Computed values

At the r²SCAN level, an O atom (bonded to 2 In and 1 Zn; to 3 In and 1 Zn without the defect; 3.19 Å from the defect) at an O vacancy (charge 0; the missing O was bonded to 3 In and 1 Zn; nearest metals In at 1.7 Å, Zn at 1.8 Å, In at 2.2 Å, In at 3.0 Å and In at 3.3 Å) in non-crystalline In-Zn oxide of metal composition In:Zn = 2:1 (remark: not checked against measurements; a learned potential made the glass; it may ionize in a larger cell; with the core hole its sign may differ) shows an initial-state O 1s binding-energy shift (relative to its element's mean in the defect-free film) of -0.23 eV and an initial-state O 1s binding-energy shift (relative to the same atom without the defect) of 0.01 eV.
According to transition-state theory on optB88-vdW//r2SCAN+rVV10, the reaction N-H* + HfCp(OMe)3 → N-Hf(OMe)3* + CpH (HfCp(OMe)3 = (cyclopentadienyl)trimethoxohafnium) on AlN(0001) fully covered by NH$_2$ and NH$_3$ in a 3:1 ratio, one per top Al site (1.00 nm² cell, gas at 10 Pa) (remark: r2SCAN+rVV10 missed its lab check on sticking probabilities; a lower path may exist; the polar slab has an unscreened field; with estimated vibrations) has a log10 of the net rate per site in s⁻¹, ignoring competing reactions (150 °C) of -15.3, a log10 of the net rate per site in s⁻¹, ignoring competing reactions (250 °C) of -13.4, a log10 of the net rate per site in s⁻¹, ignoring competing reactions (350 °C) of -12.1 and a log10 of the net rate per site in s⁻¹, ignoring competing reactions (450 °C) of -11.1.
At the r2SCAN+rVV10//rev-vdW-DF2 level, HCl adsorbed on Al/Sc-terminated Al3Sc(111) (remark: the same calculation in rev-vdW-DF2 missed its lab check on binding energies; some starts fell apart, so it may be short-lived) shows a harmonic free energy of adsorption at 10 Pa (200 °C) of 0.52 eV, a harmonic free energy of adsorption at 10 Pa (300 °C) of 0.70 eV and a harmonic free energy of adsorption at 10 Pa (400 °C) of 0.88 eV.
At the r2SCAN ΔSCF on r2SCAN+rVV10 geometries level, an F atom (bonded to Si of the surface) of reacted hexafluorobutadiene (split into C4F5 (on Si) and F (on Si)) on Si(100)-(2×1), with one OH and one H on each dimer, and every OH on the same side of the row (coverage 0.85 per nm²) (remark: its lab check passed, but had no case like this; other products may be lower) shows a core-level F 1s binding energy (from the vacuum level of the adsorbate-free surface, calibrated to one measured line) of 690.18 eV.